Simulation summary

Ti9PbSi2C6 (space group P6_3/mmc) | r2SCAN meta-GGA | E_f: -0.9 eV/atom
monoclinic perovskite BiMnO3 (space group C2/c) | HSE06 hybrid DFT | E_f: -1.4 eV/atom
Nb2V5MnSiB4 (space group Imm2), ISPIN = 1 | r2SCAN meta-GGA | E_f: -0.5 eV/atom
Cu2NiWS6 (space group P1) | r2SCAN+rVV10 | E_f: -0.4 eV/atom
Mn2Ag (space group I4/mmm) | r2SCAN meta-GGA | E_f: 0.0 eV/atom
Mn4H3 (space group P-42m) | r2SCAN meta-GGA | E_f: 0.0 eV/atom
Hf2WO7 (space group P4/nmm) | r2SCAN+rVV10 | E_f: -3.0 eV/atom
DyZr3N2 (space group R-3m) | r2SCAN meta-GGA | E_f: -1.3 eV/atom
BaV2F12 (space group Fd-3) | HSE06 hybrid DFT | E_f: -3.1 eV/atom
AuZn2Bi (space group P2_1/m) | r2SCAN+rVV10 | E_f: -0.1 eV/atom
GeNbO (space group P-42_1m) | r2SCAN meta-GGA | E_f: -1.5 eV/atom
K5TiVOF12 (space group Cm) | r2SCAN meta-GGA | E_f: -3.2 eV/atom
Ra5Pb2Te4 (space group R-3m) | optB86b-vdW | E_f: -1.3 eV/atom
Nb2S3 (space group P2_1/m) | r2SCAN meta-GGA | E_f: -1.3 eV/atom
CoPd5Te (space group P4/mmm) | r2SCAN meta-GGA | E_f: -0.1 eV/atom
LaMnAlO4 (space group Pnma) | r2SCAN+U | E_f: -3.1 eV/atom
Mg2Al2O5 (space group C2/m) | r2SCAN meta-GGA | E_f: -3.2 eV/atom
Nb2Rh2B3 (space group Pca2_1) | r2SCAN meta-GGA | E_f: -0.6 eV/atom
AgGaGe2As4 (space group I-4) | r2SCAN+rVV10 | E_f: -0.1 eV/atom
GaN (space group Pnma), ISPIN = 1 | r2SCAN meta-GGA | E_f: -0.5 eV/atom [experimental value: GaN (P63mc): formation enthalpy = -160 kJ/mol]
FeIn2Si (space group P4/nmm) | r2SCAN meta-GGA | E_f: -0.1 eV/atom
NiCu2GeAs3 (space group Pc), ISPIN = 1 | r2SCAN+rVV10 | E_f: 0.0 eV/atom
ScMgAg (space group P-62m) | r2SCAN meta-GGA | E_f: -0.2 eV/atom
CaAlC2 (space group P-1) | r2SCAN+rVV10 | E_f: -0.3 eV/atom
Ta3N2 (space group Pbcn) | r2SCAN meta-GGA | E_f: -0.8 eV/atom
MgBe2H6 (space group C2/c) | r2SCANh | E_f: -0.1 eV/atom
Mg2Cd3S5 (space group C2/m) | r2SCAN+rVV10 | E_f: -1.1 eV/atom
LaCuO3 (space group R-3c) | HSE06 hybrid DFT | E_f: -2.0 eV/atom
Nb8C (space group I4/mmm) | r2SCAN meta-GGA | E_f: -0.1 eV/atom
NiMo2O7 (space group Pnna) | r2SCAN+U+rVV10 | E_f: -1.7 eV/atom
AuAl2TiS5 (space group Pm) | r2SCAN+rVV10 | E_f: -1.2 eV/atom
Pd2SeS (space group P2/m) | r2SCAN+rVV10 | E_f: -0.4 eV/atom